Calculated properties

monoclinic HfO2, S at the O position neighboring La at the Hf position (SO–LaHf), charge -1, on the O site with 3 Hf at 2.04 to 2.14 Å, atom: Hf with 6 O at 2.06 to 2.23 Å and 1 S at 2.42 Å, 2.4 Å from the defect
functional: r2SCAN meta-GGA
Hf Bader charge q (ground state): 2.54 e
defect-induced change in the Bader charge on hafnium: -0.11 e